DFT results

- Al_4 on hydroxylated monoclinic HfO2(-111) (2.3 terminal, 2.3 bridging OH per nm²), unreacted with the surface: rev-vdW-DF2 (remark: the same calculation in r2SCAN+rVV10 missed its lab check; the flat form isn't level) relative energy of the upright or heaped isomer with respect to the flat-lying isomer -0.08 eV
- Bi_4/ML-WS2 (ML = monolayer), unreacted with the surface: HSE06+D3(BJ)//r2SCAN+rVV10 (remark: the same calculation in r2SCAN+rVV10 missed its lab check) relative energy of the upright or heaped isomer with respect to the flat-lying isomer -1.50 eV
- graphene-supported W_2 cluster, unreacted with the surface: r2SCAN+rVV10 (remark: this method missed its lab check) relative energy of the upright or heaped isomer with respect to the flat-lying isomer 0.03 eV
- 4-atom nickel nucleus on the clean RuO2(110) surface, unreacted with the surface: r2SCAN+rVV10 (remark: this method missed its lab check; the slab's magnetism may be an artefact) relative energy of the upright or heaped isomer with respect to the flat-lying isomer 0.76 eV
- a 5-atom W cluster on bare C54-TiSi2(001), unreacted with the surface: RPBE (remark: the same calculation in r2SCAN+rVV10 missed its lab check; rests on an intact structure that is metastable against reacting with the surface; the thin slab distorts; the surface is metastable, as it has a lower form) relative energy of the upright or heaped isomer with respect to the flat-lying isomer -0.55 eV
- Bi_5 cluster on a 1T-SnS2 monolayer, unreacted with the surface: rev-vdW-DF2 (remark: the same calculation in r2SCAN+rVV10 missed its lab check) relative energy of the upright or heaped isomer with respect to the flat-lying isomer -1.38 eV
- adsorbed Mn cluster of size n = 5 on Mo(110), unreacted with the surface: RPBE (remark: the same calculation in r2SCAN+rVV10 missed its lab check) relative energy of the upright or heaped isomer with respect to the flat-lying isomer 1.05 eV
- 5-atom cobalt nucleus on the clean RuAl(110) surface, unreacted with the surface: RPBE (remark: the same calculation in r2SCAN+rVV10 missed its lab check) relative energy of the upright or heaped isomer with respect to the flat-lying isomer 0.59 eV
- adsorbed Zn cluster of size n = 5 on Co(0001), unreacted with the surface: RPBE (remark: the same calculation in r2SCAN+rVV10 missed its lab check; a larger cell may hold a lower, longer shape) relative energy of the upright or heaped isomer with respect to the flat-lying isomer 0.25 eV
- adsorbed Sb cluster of size n = 4 on Ag(111), unreacted with the surface: PBEsol (remark: the same calculation in r2SCAN+rVV10 missed its lab check) relative energy of the upright or heaped isomer with respect to the flat-lying isomer 1.48 eV
- adsorbed Zn cluster of size n = 5 on Cu(100), unreacted with the surface: r2SCAN+rVV10 (remark: this method missed its lab check; a larger cell may hold a lower, longer shape) relative energy of the upright or heaped isomer with respect to the flat-lying isomer 0.69 eV
- Pt_4/ML-MoSe2 (ML = monolayer), unreacted with the surface: rev-vdW-DF2 (remark: the same calculation in r2SCAN+rVV10 missed its lab check) relative energy of the upright or heaped isomer with respect to the flat-lying isomer -1.29 eV
- 4-atom manganese nucleus on the clean MgO(100) surface, unreacted with the surface: rev-vdW-DF2 (remark: the same calculation in r2SCAN+rVV10 missed its lab check) relative energy of the upright or heaped isomer with respect to the flat-lying isomer -0.34 eV
- 4-atom Co cluster supported on α-cristobalite SiO2(101) with a single-silanol density of 4.9 nm⁻², unreacted with the surface: HSE06+D3(BJ)//r2SCAN+rVV10 (remark: the same calculation in r2SCAN+rVV10 missed its lab check; may include a change of the surface itself; rests on an intact structure that is metastable against reacting with the surface; the program warned about an electronic state; the flat form isn't level) relative energy of the upright or heaped isomer with respect to the flat-lying isomer 0.04 eV
- a 4-atom Zn cluster on TiN(111), with a full layer of F in the places of the next N, unreacted with the surface: r2SCAN+rVV10 (remark: this method missed its lab check; an idealized termination) relative energy of the upright or heaped isomer with respect to the flat-lying isomer -0.60 eV
- Au_2 cluster on a 1T-PtSe2 monolayer, unreacted with the surface: HSE06+D3(BJ)//r2SCAN+rVV10 (remark: the same calculation in r2SCAN+rVV10 missed its lab check) relative energy of the upright or heaped isomer with respect to the flat-lying isomer 0.02 eV
- Zn_5/(2×2)-O/Ru(0001) (θ_O = 0.25 ML, O at hcp sites), unreacted with the surface: PBEsol (remark: the same calculation in r2SCAN+rVV10 missed its lab check; a larger cell may hold a lower, longer shape; rests on an intact structure that is metastable against reacting with the surface) relative energy of the upright or heaped isomer with respect to the flat-lying isomer 0.71 eV
- a 4-atom Co cluster on bare hexagonal La2O3(0001), unreacted with the surface: PBEsol (remark: the same calculation in r2SCAN+rVV10 missed its lab check) relative energy of the upright or heaped isomer with respect to the flat-lying isomer -0.25 eV
- a 3-atom Ta cluster on β-Si3N4(10-10) with 4.5 NH2 and 4.5 NH per nm², unreacted with the surface: PBEsol (remark: the same calculation in r2SCAN+rVV10 missed its lab check; may include a change of the surface itself; rests on an intact structure that is metastable against reacting with the surface; the flat form isn't level) relative energy of the upright or heaped isomer with respect to the flat-lying isomer 1.13 eV
- 5-atom tin nucleus on the clean TiC(100) surface, unreacted with the surface: r2SCAN+rVV10 (remark: this method missed its lab check; a larger cell may hold a lower, longer shape) relative energy of the upright or heaped isomer with respect to the flat-lying isomer 1.25 eV
- 2-atom rhenium cluster supported on hydroxylated α-Al2O3(0001) bearing 15.3 bridging OH per square nanometre, unreacted with the surface: r2SCAN+rVV10 (remark: this method missed its lab check; may include a change of the surface itself; the flat form isn't level) relative energy of the upright or heaped isomer with respect to the flat-lying isomer -0.17 eV
- cluster of 3 In atoms on Si(111) with each top Si atom bonded to one CH3, unreacted with the surface: rev-vdW-DF2 (remark: the same calculation in r2SCAN+rVV10 missed its lab check) relative energy of the upright or heaped isomer with respect to the flat-lying isomer 0.04 eV
- Ag_5 on a bare (110)-oriented rutile TiO2 substrate, unreacted with the surface: PBEsol (remark: the same calculation in r2SCAN+rVV10 missed its lab check; the heaped form may be barely stable, or a saddle; depends on the slab's thickness) relative energy of the upright or heaped isomer with respect to the flat-lying isomer 0.44 eV
- Bi4/MoS2 monolayer, freestanding, with 1 in 16 top S atoms vacant, unreacted with the surface: r2SCAN+rVV10 (remark: this method missed its lab check; only one of the forms has an atom in the vacancy) relative energy of the upright or heaped isomer with respect to the flat-lying isomer -2.06 eV
- a 4-atom Pd cluster on monolayer 1T-HfS2, unreacted with the surface: rev-vdW-DF2 (remark: the same calculation in r2SCAN+rVV10 missed its lab check) relative energy of the upright or heaped isomer with respect to the flat-lying isomer 1.23 eV
- Pd_4/ML-MoTe2 (ML = monolayer), unreacted with the surface: PBEsol (remark: the same calculation in r2SCAN+rVV10 missed its lab check; rests on an intact structure that is metastable against reacting with the surface) relative energy of the upright or heaped isomer with respect to the flat-lying isomer 0.02 eV
- a 4-atom Zn cluster on bare tetragonal W2N(001), of the β-Mo2N type, unreacted with the surface: PBEsol (remark: the same calculation in r2SCAN+rVV10 missed its lab check; the surface is metastable, as it has a lower form) relative energy of the upright or heaped isomer with respect to the flat-lying isomer 1.65 eV
- Sb_4 on W(110)-(2×1)-O (0.5 ML, threefold hollow sites), unreacted with the surface: RPBE (remark: the same calculation in r2SCAN+rVV10 missed its lab check; a larger cell may hold a lower, longer shape; the flat form isn't level) relative energy of the upright or heaped isomer with respect to the flat-lying isomer 0.34 eV
- adsorbed Ti cluster of size n = 6 on Pt(111), unreacted with the surface: r2SCAN+rVV10 (remark: this method missed its lab check; a larger cell may hold a lower, longer shape; rests on an intact structure that is metastable against reacting with the surface; the heaped form may be barely stable, or a saddle) relative energy of the upright or heaped isomer with respect to the flat-lying isomer 2.39 eV
- a 5-atom Mn cluster on Rh(111), unreacted with the surface: r2SCAN+rVV10 (remark: this method missed its lab check; the program warned about an electronic state; the slab's magnetism may be an artefact) relative energy of the upright or heaped isomer with respect to the flat-lying isomer 1.71 eV
- Co_2 cluster on the clean α-MoO3(010) surface, unreacted with the surface: r2SCAN+rVV10 (remark: this method missed its lab check; may include a change of the surface itself; an atom lies within the surface; the flat form isn't level) relative energy of the upright or heaped isomer with respect to the flat-lying isomer -0.06 eV
- 6-atom platinum nucleus on the clean NiAl(110) surface, unreacted with the surface: RPBE (remark: the same calculation in r2SCAN+rVV10 missed its lab check; a larger cell may hold a lower, longer shape) relative energy of the upright or heaped isomer with respect to the flat-lying isomer 0.76 eV